PBEsol gives a (110) slab of lithium calcium cobalt hydride (LiCaCoH$_6$) (about 9 Å thick, with Br for the outermost H) a magnetic moment of 0.04 μB per atom.
PBEsol gives a (110)-oriented surface of nickel tantalum oxide (NiTaO$_4$) [#109] (4.6 Å film) a magnetic moment of 0.17 μB per atom.
r²SCAN+rVV10 gives chromium titanium zirconium nitride (CrTiZrN$_3$) [#107] a magnetic moment of 0.41 μB per atom.
HSE06 gives a sheet of YCuMnTe3 [Cmcm] (2 layers) a magnetic moment of 0.83 μB per atom.
HSE06 predicts that ErSeO$_3$Cl [#62] has a magnetic moment of 0.50 μB per atom.
WC gives a (110)-oriented surface of titanium vanadium oxide (TiVO$_4$) [#51] (4.0 Å film) a magnetic moment of 0.08 μB per atom.
LDA gives HfZrRuCo intermetallic [#216] a magnetic moment of 0.16 μB per atom.
HSE06 gives a (110)-oriented surface of Fe$_4$Pt$_3$Ni intermetallic [#123] (9.4 Å film) a magnetic moment of 1.89 μB per atom.
PBEsol gives FePd$_8$ intermetallic [#139] a magnetic moment of 0.63 μB per atom.
HSE06 predicts that molybdenum chromium palladium nitride (Mo$_2$CrPdN) [#123] (remark: doubtful) has a magnetic moment of 0.23 μB per atom.
PBEsol gives MnZn intermetallic [#221] a magnetic moment of 1.40 μB per atom.
SOGGA gives Pd$_6$CoAl$_2$ intermetallic [#69] a magnetic moment of 0.25 μB per atom.
HSE06 predicts that a (110)-oriented surface of Sc$_2$ZrCo$_3$ intermetallic [#123] (8.8 Å film) has a magnetic moment of 0.29 μB per atom.
HSE06 gives yttrium lutetium copper oxide (YLuCu$_4$O$_8$) [#82] a magnetic moment of 0.14 μB per atom.
PBEsol predicts that a (100) slab of Mn$_2$Pt$_5$Zn intermetallic (about 8 Å thick ({110} on the underlying cubic axes), with Fe for the outermost Mn) has a magnetic moment of 1.06 μB per atom.
HSEsol predicts that a (100)-oriented surface of manganese nickel germanide (MnNi$_4$Ge) [#12] (3.7 Å film) has a magnetic moment of 1.10 μB per atom.